Simulation summary

crystal, space group, method, result
Sr₄Pt₃Si, Pmm2, r²SCAN, maximum ρλ over the transport axes 121 ×10⁻¹⁶ Ω m²
Zr₃Cu₉Al₂, Immm, r²SCAN, maximum ρλ over the transport axes 18.8 ×10⁻¹⁶ Ω m²
Fe₃PtAs₄, Pm, r²SCAN, maximum ρλ over the transport axes 31.5 ×10⁻¹⁶ Ω m²; degree of spin polarization of the current 29 %
Sc₂BiTe, Pbcm, r2SCAN+rVV10, maximum ρλ over the transport axes 33.6 ×10⁻¹⁶ Ω m²